First-principles data

| formula | space group | case | method | remark | result | measured |
|---|---|---|---|---|---|---|
| Cd4ZnSe5 | I-4 | - | hybrid DFT (HSE06) | - | calculated smallest direct gap 1.66 eV; calculated electronic band gap E_g with SOC included 1.52 eV | - |
| MgZnS2 | P-4m2 | - | derived from AMSET without the carriers' screening of phonons (r2SCAN's bands fitted to HSE06's, with spin-orbit coupling), and from the phonons' Boltzmann equation (r2SCAN+rVV10) | - | peak p-type ZT at room temperature with the calculated lattice thermal conductivity 0.0118 | - |
| MgCd7O8 | P3m1 | - | hybrid DFT (HSE06) | - | calculated E_g 1.45 eV | - |
| Sc4Al4O11 | P1 | - | the Bethe-Salpeter equation (on r2SCAN's bands) | - | BSE-calculated electron–hole binding energy of the lowest-lying spin-singlet exciton 0.648 eV; singlet–triplet exchange splitting of the lowest exciton 559.0 meV; oscillator strength of the first bright exciton along its strongest polarization direction 1.4 per nm³; total oscillator strength density of the lowest-lying bright exciton 0.46 per nm³; E(first non-dark singlet) − E(S_1) 0.000 meV; energy offset ΔE of the lowest optically bright exciton from the lowest singlet state 0.000 meV | - |
| Sc2PbS | R3m | - | DFT (r2SCAN) | without scattering by electrons; metallic, and in good metals electrons carry most of the heat; the lattice part leaves out scattering by electrons, so may be too high | κ_L along a at room temperature (BTE, r2SCAN) 4.49 W/(m·K); b-axis lattice thermal conductivity at room temperature from the Boltzmann transport equation with r2SCAN 4.49 W/(m·K); lattice contribution to the c-axis thermal conductivity at room temperature from Boltzmann transport theory at the r2SCAN level 3.30 W/(m·K); average lattice thermal conductivity κ_L at room temperature without isotope scattering (Boltzmann transport equation, r2SCAN) 4.11 W/(m·K); phonon thermal conductivity κ_ph in the direction where it is highest, from the Boltzmann equation with r2SCAN at room temperature 4.49 W/(m·K) | - |
| chalcopyrite AgGaSe2 | - | temperature: 300 | hybrid DFT (HSE06) | - | BTE-calculated κ_latt in the direction of easiest heat flow at room temperature (DFT-HSE06) 1.24 W/(m·K); average lattice thermal conductivity without isotope scattering at room temperature from the Boltzmann transport equation using HSE06 1.22 W/(m·K); four-phonon scattering fraction for heat-carrying phonons at room temperature (BTE, HSE06) 26.0 %; MFP below which phonons contribute 50% of κ_lat at room temperature (HSE06, BTE) 31.7 nm; κ_ph(300 K) along a from HSE06 Boltzmann transport calculations 1.24 W/(m·K); κ_lat along the b axis at room temperature from the phonon Boltzmann equation in HSE06 1.24 W/(m·K) | thermal conductivity 1.1 W/(m K) (single crystal, in the basal plane) |
| Zn2InPN4 | I-4 | - | r2SCAN+rVV10 | - | volumetric mass density 6.03 g/cm³; energy above the convex hull of competing phases 40 meV atom⁻¹; cohesive energy (E_coh) 4.07 eV per atom | - |
| (110) La3Cu2 surface | I4/mmm | - | DFT (r2SCAN) | - | WF 2.89 eV | - |
| α-SrSiO3 | - | - | hybrid DFT (HSE06) | - | calculated E_g 6.42 eV | - |
| Ru5CuAl6 | Immm | - | DFT (r2SCAN) | - | net magnetization 0.00 μB/atom | - |
| Zr4In2N | I41/amd | - | DFT (r2SCAN) | - | B_0 123 GPa | - |
| HfZrN2 | P4/mmm | - | linear response in r2SCAN | - | r2SCAN electron-phonon coupling strength 0.89 | - |
| (010) CsNdHgTe3 surface | Cmcm | - | r2SCAN+rVV10 | 4f levels left out | ionisation energy 3.14 eV | - |
| CaTi2SnO6 | Amm2 | - | MPB, on r2SCAN with the gap of HSE06 | - | min. wavelength for anomalous dispersion (negative β_2) in a waveguide 682 nm | - |
| LiSnAs | P63mc | - | r2SCAN+rVV10 | - | heat of formation -0.38 eV per atom | - |
| BaGa2O(AsO4)2 | C2 | - | r2SCAN+U | - | volume per atom 14.3 Å³/atom | - |